First-principles data

Q: What does RPBE//r2SCAN+rVV10 give for a neutral Te atom on Si's site in Si(001)-(2×1)-H surface with the in-plane lattice strained +3.0% from its unstrained value (surface cell area 2.51 nm²) (remark: r2SCAN+rVV10 missed its lab check)?
A: The segregation energy from layer 9 to layer 6, negative if favorable is 0.01 eV and the segregation energy from the ninth atomic layer to the top atomic layer, with that site's H released to the gas as ½ H2, negative if favourable is -1.54 eV.

Q: What does r2SCAN+rVV10 give for a neutral Pb atom on Si's site in clean Si(001)-(2×1) under +3.0% biaxial strain (surface cell area 2.51 nm²) (remark: this method missed its lab check)?
A: The segregation energy from layer 9 to layer 6, negative if favorable is -0.03 eV.